DFT (r2SCAN) predicts that monoclinic MgZn₂Ge₃As₆ (C2) has a mean Mg-site bond distance (CN = 4) of 2.543 Å.

DFT (r2SCAN) gives monoclinic CsRbCdMg₂O₄ (Cm) a mean Mg-site bond distance (CN = 4) of 1.989 Å.

DFT (r2SCAN) predicts that monoclinic MgZn₂STeSe (C2) has a mean Mg-site bond distance (CN = 4) of 2.559 Å.